Simulation summary

rhombohedral Mg1 S2 Zn1 (#160), (11$\bar{2}$0) slab, 5.8 Å film | HSE06@PBE | CBM depth below vacuum: 2.94 eV
monoclinic Al1 Ga3 N2 P2 (#8), (010) slab, 5.3 Å film | LDA | CBM depth below vacuum: 4.71 eV